Simulation summary

| compound | space group | system | theory | remark | result |
|---|---|---|---|---|---|
| heavily tungsten-doped β-Ga₂O₃ (C2/m) with dopants occupying 8.33% of the gallium sites (3.2×10²¹ atoms/cm³) | - | neutral dopant in a periodic supercell, site coordinated by 6 O, undoped r2SCAN lattice parameters, C_s site symmetry, without SOC | TASK on r²SCAN geometries | not checked against measurements | mean energy of the minority-spin W d level in the conduction band (above the valence band edge) 7.19 eV; bottom of the minority-spin W d level in the conduction band (above the valence band edge) 6.74 eV; top of the minority-spin W d level in the conduction band (above the valence band edge) 7.65 eV; occupation of the minority-spin W d state in the CB 0.0 %; share on W of the minority-spin W d level in the conduction band 65 % |
| 2×1-reconstructed Si(100) with both atoms of each dimer terminated by one Cl apiece | - | GeCl4 adsorbed, simulation cell cross-section 1.18 nm² | r²SCAN+rVV10 | - | interatomic distance of the closest molecule–surface chlorine–chlorine pair 3.55 Å |
| a stack of amorphous HfO2 between W(110) electrodes | - | interface 1 | HSE | one small model of the interface; this method failed its lab check on electron barriers | hole barrier Φ_h (E_F to oxide VBM) 3.96 eV |
| V_O + 2 H near the amorphous SiO₂/amorphous InGaZnO₄ interface, model 2 | - | 0.5 Å deep in a-InGaZnO₄, measured from interface 1 | r²SCAN | one site in one model; includes a wider rearrangement of the stack; a lower structure may be missing; not checked against measurements | E_bind (>0 if bound) with respect to 2 separate H_i at 5.0 Å inside a-SiO₂, E_F at the a-InGaZnO₄ conduction-band minimum 1.83 eV |
| amorphous HfO2 with 6.7 OH per nm² | - | reaction O-H* + HfCp(NMe2)3 → O-Hf(C5H5)(NMe2)2* + HNMe2 (HfCp(NMe2)3 = (cyclopentadienyl)tris(dimethylamido)hafnium) at a full inhibitor layer of pivalic acid (bound by tBuCOOH + OH* → C5H9O2* + H2O; 3.3 per nm²), 1.19 nm² cell | rev-vdW-DF2//r²SCAN+rVV10 | not checked against measurements; a surface atom is drawn up, over an unknown barrier; one patch of a glass that a learned potential made | reaction energy before product desorption, relative to the separated reactants 1.33 eV; energy of the separated products relative to the separated reactants 1.09 eV |
| Ge | Fd-3m | Si_Ge at the (111) extrinsic stacking fault, charge state 0, relative to its bulk site | r²SCAN (VASP) | not checked against measurements | site energy ΔE in a cubic (ABC) stacking environment, 1.2 Å from the central plane of the planar defect -0.009 eV; segregation energy in a hexagonally stacked layer 2.0 Å from the fault centre 0.010 eV; segregation energy in a hexagonally stacked layer 4.5 Å from the fault centre 0.010 eV; site energy ΔE in a cubic (ABC) stacking environment, 5.3 Å from the central plane of the planar defect -0.004 eV; site energy ΔE in a cubic (ABC) stacking environment, 8.6 Å from the central plane of the planar defect 0.000 eV |
| NH₃ adsorbate on a clean wurtzite ZnO(10-10) slab | - | associative (non-dissociative) adsorption at 0.75 nm⁻² | ωB97M-V//r²SCAN+rVV10 | - | E_ad (negative values indicate attraction to the surface) -1.41 eV |
| aqueous equilibrium C6H7NO6²⁻ ⇌ C6H6NO6³⁻ + H⁺ | - | ligand, in any protonation state: nitrilotriacetate | ωB97M-V/SMD//B3LYP-D4 with 12 explicit outer waters | the method's mean absolute error on like measurements is 1.1 log units | pKa (25 °C) 12.4; standard molar Gibbs energy of reaction at 25 °C 70.8 kJ mol⁻¹ |
| amorphous gallium-zinc oxide (1:1 Ga:Zn) | - | Ga atom (neighbours O at 1.84, 1.84, 1.84 and 1.86 Å; nearest metal Zn at 3.08 Å; 4.78 Å from the defect) at an O vacancy holding two H (charge +1; as H2; the missing O was bonded to 2 Ga and 2 Zn; nearest metals Ga at 1.9 Å, Zn at 2.4 Å, Zn at 3.0 Å, Zn at 3.0 Å and Ga at 3.1 Å) | r²SCAN | not checked against measurements; a learned potential made the glass; this method's Ga and In couplings were 30 to 70% too small in two measured radicals; the isotropic part lacks core polarization; this form is never the stable one in HSE06 | a_iso for ⁶⁹Ga 283 MHz; principal ⁶⁹Ga hyperfine coupling constant of smallest magnitude 276 MHz; ⁶⁹Ga hyperfine coupling A_yy (intermediate-magnitude principal value) 276 MHz; gallium-69 principal hyperfine parameter A of largest magnitude 296 MHz |
| WCl₆ adsorbate on a clean CoSi₂(111) substrate ending in a Si/Co/Si trilayer | - | associative (non-dissociative) adsorption at 0.91 nm⁻² | r²SCAN+rVV10 | at best metastable, as a reacted form is lower in r2SCAN+rVV10 | substrate deformation energy E_def,sub 0.28 eV; ΔE_def of the adsorbate 1.26 eV; interaction energy of the deformed adsorbate and surface -3.49 eV; nonlocal correlation contribution to the adsorption energy (dispersion) -0.57 eV |
| (101) surface of α-cristobalite SiO₂ with a single-silanol density of 4.9 nm⁻² | - | etch step (*NH)2(*O)SiF + HCl(g) → (*NH)2SiClF + *OH (HCl breaking the Si-O back bond; NH in place of two of the site's O neighbours), supercell cross-section 1.63 nm² | HSE06-D3(BJ)//r²SCAN+rVV10 with a CCSD(T) cluster correction | not checked against measurements | E_ads = E(surface + reactant) − E(surface) − E(reactant) -0.48 eV; product energy minus the sum of the isolated reactant energies 0.53 eV |
| theta-CuGa₂ | P4/mmm | r2SCAN-relaxed structure | r²SCAN | - | v_F (Fermi-surface average) 12.7 ×10⁵ m/s |